Computed values

MnZrSe4 (space group C2/m)
functional: r2SCAN+rVV10
formation energy: -1.06 eV per atom

CsCeCo2Br8 (space group R-3)
functional: r2SCAN+U+rVV10
distance to the next valence band of its spin: 1.00 eV
distance to the valence top of the other spin: 0.97 eV

Sc2FeRh5B2 (space group P4/mbm, No. 127)
functional: r²SCAN
plasma frequency: 2.52 eV
rms Fermi velocity: 3.34 ×10⁵ m/s
resistivity times mean free path: 30.6 ×10⁻¹⁶ Ω m²
lowest plasma frequency: 1.74 eV
highest plasma frequency: 3.60 eV
resistivity times mean free path along best axis: 16.0 ×10⁻¹⁶ Ω m²

C14H18ClN3O4 (space group P-1)
functional: r2SCAN+rVV10
energy above hull: 188 meV/atom
cohesive energy: 4.74 eV/atom
density: 1.51 g/cm³

Y12InGa6 (space group Im-3, No. 204)
functional: r²SCAN
colour CIELAB (L*): 80
colour CIELAB (a*): 2
colour CIELAB (b*): 1
colour CIELAB (C*): 2

Sc6Ni2Sn (space group Immm, No. 71)
functional: r²SCAN
reflectance (450 nm): 48 %
reflectance (550 nm): 49 %
reflectance (633 nm): 53 %
reflectance (650 nm): 53 %

Mg2TaPt9 (space group P4/mmm, No. 123)
functional: r²SCAN
computed band gap: 0.00 eV

potassium tetrafluoroargentate(III) (space group I4/mcm, No. 140)
functional: r²SCAN
energy above hull: 0.0 meV/atom
cohesive energy: 3.13 eV/atom
density: 3.75 g/cm³
measured: density = 3.81 g/cm³ (KBrF4 type, powder, X-ray density)